First-principles data

Q: What does PBEsol give for Pd3Co4 in C2/m, no. 12?
A: The magnetic moment is 1.15 Bohr magnetons per atom.

Task: estimate the PBE result for NiPt3Pd2Au2 in Fmm2.
Answer: magnetic moment 0.20 Bohr magnetons per atom

Task: estimate the PBE result for the (100) TiBrCl surface in P4/nmm, no. 129 (9.2 Å thick layer).
Answer: magnetic moment 0.67 Bohr magnetons per atom

Task: estimate the r²SCAN result for Pt3Pd3Fe2 in Fmm2, no. 42.
Answer: magnetic moment 1.05 Bohr magnetons per atom